[PBE+D3(BJ)] In2Ga4Se3S3 (Cm), sheet, 2 layers (remark: doubtful): ionization energy = 5.9 eV
[PET-MAD-S 1.6+D3(BJ) (machine-learned potential)] YAlN2 (P3m1): volume = 14 Å³/atom
[PBEsol] GaAl2P3 (I-4m2), (100) surface, 7.7 Å film: ionization energy = 5.6 eV
[HSE06@PBE] β-Ga2O3 (C2/m), (100) surface, 12.1 Å film: ionization energy = 8.4 eV
[RPBE+D3(BJ)] Hg2SeTe (P3m1), (11-20) surface, 4.4 Å film: calculated band gap = 1.9 eV
[PBEsol] NaBiTe2 (R3m), (11-20) surface, 10.5 Å film: mean distance to the nearest neighbour = 2.918 Å, distance between the film's outermost nuclei = 8.812 Å, shortest distance between two atoms = 2.754 Å
[PBEsol] Si4GeC3 (P-43m): volume = 13 Å³/atom
[PBEsol] NiSi, (001) film, about 8 Å thick, with Pt for the outermost Ni: mean distance to the nearest neighbour = 2.287 Å, height between the outermost atoms = 7.530 Å, distance from a replaced site to the nearest atom of the rest of the film = 2.387 Å